Computed values

Calculations on an O atom (of a hydroxyl; neighbours Ga at 2.01 Å (which has 5 O), Zn at 2.01 Å (4 O), Zn at 2.10 Å (5 O); H at 0.971 Å; 0.97 Å from the defect) at interstitial H (charge +1; as a hydroxyl; nearest metals Ga at 2.4 Å, Zn at 2.4 Å, Zn at 2.5 Å, Zn at 2.8 Å and Ga at 2.9 Å) in amorphous InGaZnO4 with r²SCAN (remark: not checked against measurements; a learned potential made the glass; without the cell's charged background, about 0.2 eV higher per unit of positive charge; with the core hole its sign may differ) yield an O 1s binding energy shift without final-state effects, relative to the O average in the defect-free film of 0.66 eV and an O 1s binding energy shift in the initial-state approximation, relative to the same atom without the defect of 0.82 eV.